Simulation summary

We ran DD-RSH-CAM with spin-orbit coupling on monoclinic aluminum niobate and found that its calculated excess of the smallest direct bandgap over the fundamental bandgap at the DD-RSH-CAM level is 0.27 eV.